{"formula": "monoclinic InGeS3", "sg": "C2/m", "case": "atomically thin sheet, thickness of 2 layers", "xc": "HSE06+D3(BJ)", "calculated minimum direct band gap [eV]": 1.826}
{"formula": "Sc2Se3", "sg": "P21/m", "case": "(010) surface, 3.8 Å film", "xc": "r2SCAN meta-GGA", "calculated minimum direct band gap [eV]": 2.139, "experiment": "bulk Sc2Se3 (Fddd): band gap = 2.13 eV"}
{"formula": "tetragonal ThCuPO", "sg": "P4/nmm", "case": "(1 0 0) facet, slab thickness = 7.7 Å", "xc": "HSEsol", "calculated minimum direct band gap [eV]": 0.665}
{"formula": "monoclinic lithium orthoantimonate", "sg": "P2/c", "xc": "HSE06 hybrid DFT", "calculated minimum direct band gap [eV]": 5.268}
{"formula": "lithium metaplumbate", "case": "film, in (010) orientation,, roughly 14 Å in thickness, outermost Pb sites occupied by Sn", "xc": "vdW-DF-cx", "calculated minimum direct band gap [eV]": 1.083}
{"formula": "Cs2RuO2Cl4", "sg": "I4/mmm", "xc": "r2SCAN+rVV10", "calculated minimum direct band gap [eV]": 1.566}
{"formula": "scheelite-type SrZnF4", "case": "(0 0 1) facet, slab thickness = 5.8 Å", "xc": "DFT-LDA", "calculated minimum direct band gap [eV]": 4.871}
{"formula": "MgHg2Zn2Te5", "sg": "R3m", "xc": "HISS", "calculated minimum direct band gap [eV]": 1.350, "directionally averaged hole effective mass (harmonic mean) [m₀]": 0.213}
{"formula": "rhombohedral HgAsP", "sg": "R3m", "xc": "HISS+SOC", "remark": "doubtful", "calculated minimum direct band gap [eV]": 1.369}
{"formula": "rhombohedral LaZnPS", "sg": "R-3m", "case": "(11-20) facet, slab thickness = 10.8 Å", "xc": "HSE06 hybrid DFT", "calculated minimum direct band gap [eV]": 1.960}
{"formula": "monoclinic indium(III) telluride", "sg": "C2/m", "xc": "DFT-LDA", "calculated minimum direct band gap [eV]": 0.647, "experiment": "In2Te3 (F-43m): smallest direct gap = 1.14 eV (298 K)"}
{"formula": "trigonal MgCd2Se3", "sg": "P-3m1", "xc": "r2SCAN meta-GGA", "calculated minimum direct band gap [eV]": 1.281}